According to Boltzmann transport with scattering in proportion to the density of states (r2SCAN's bands fitted to HSE06's, with spin-orbit coupling), Li$_2$LaScCd$_2$Sb$_4$ (P$\bar{3}$m1) (temperature: 300, bands: hse06, doping: 20) has a Seebeck coefficient with 10²⁰ electrons per cm³ at 300 K, with scattering in proportion to the density of states of -85 μV/K and a Seebeck coefficient with 10²⁰ holes per cm³ at 300 K, with scattering in proportion to the density of states of 26 μV/K.

At the Boltzmann transport with scattering in proportion to the density of states (r2SCAN's bands fitted to HSE06's, with spin-orbit coupling) level, BiCuTe$_2$ (R3m) (temperature: 300, bands: hse06, doping: 20) shows a Seebeck coefficient with 10²⁰ electrons per cm³ at 300 K, with scattering in proportion to the density of states of 24 μV/K and a Seebeck coefficient with 10²⁰ holes per cm³ at 300 K, with scattering in proportion to the density of states of 21 μV/K.

At the Boltzmann transport with scattering in proportion to the density of states (r2SCAN's bands fitted to HSE06's, with spin-orbit coupling) level, Y$_2$BiO$_2$ (Cmce) (temperature: 300, bands: hse06, doping: 20) shows a Seebeck coefficient with 10²⁰ electrons per cm³ at 300 K, with scattering in proportion to the density of states of 16 μV/K and a Seebeck coefficient with 10²⁰ holes per cm³ at 300 K, with scattering in proportion to the density of states of 23 μV/K.

At the Boltzmann transport with scattering in proportion to the density of states (r2SCAN's bands fitted to HSE06's, with spin-orbit coupling) level, BiCuTeSe (R3m) (temperature: 300, bands: hse06, doping: 20) shows a Seebeck coefficient with 10²⁰ electrons per cm³ at 300 K, with scattering in proportion to the density of states of 12 μV/K and a Seebeck coefficient with 10²⁰ holes per cm³ at 300 K, with scattering in proportion to the density of states of 31 μV/K.

At the scattering in proportion to the density of states in r2SCAN with spin-orbit coupling level, Sr$_4$Ag$_2$HgCd$_3$V$_6$O$_{24}$ (C2/c) (temperature: 300, doping: 20) shows a Seebeck coefficient with 10²⁰ electrons per cm³ at 300 K, with scattering in proportion to the density of states of -248 μV/K and a Seebeck coefficient with 10²⁰ holes per cm³ at 300 K, with scattering in proportion to the density of states of 309 μV/K.